{"formula": "Co8 Mo1", "sg": "I4/mmm", "case": "(001) slab, 7.0-Å-thick slab", "xc": "r2SCAN", "remark": "doubtful", "electronic density of states near the Fermi level (within about 0.2 eV) [states/eV per atom]": 0.854, "electron spin polarization in an energy window around E_F [%]": -35.86, "largest single-site spin moment (m_max) [μB]": 1.947}
{"formula": "Cu1 Sr1", "sg": "R-3m", "case": "(11-20) slab, 6.4-Å-thick slab", "xc": "r2SCAN+SOC", "electronic density of states near the Fermi level (within about 0.2 eV) [states/eV per atom]": 0.580}
{"formula": "CaZn2GaAl", "case": "(100) film, about 10 Å thick ({100} on the underlying tetragonal axes)", "xc": "r2SCAN", "electronic density of states near the Fermi level (within about 0.2 eV) [states/eV per atom]": 0.369}
{"formula": "Ba1 Ca2 Ga2 Zn2", "sg": "R-3m", "xc": "r2SCAN", "electronic density of states near the Fermi level (within about 0.2 eV) [states/eV per atom]": 0.395}